H-terminated Si(100)-(2×1), one H per dimer atom, etch step (*Si)2(*SiH)SiH + HF(g) + NH3(g) → (*Si)2(*SiH)SiF + H2(g) + NH3(g) (HF replacing H, with NH3 as the proton's relay), cell area 1.18 nm² by rev-vdW-DF2//r²SCAN+rVV10 (remark: r2SCAN+rVV10 missed its lab check on barriers; a barrierless path may exist; a higher saddle may lie on the way; the saddle covers only a later part of the step; the saddle covers only part of the step) -> barrier for the reverse step, starting from the adsorbed products 0.98 eV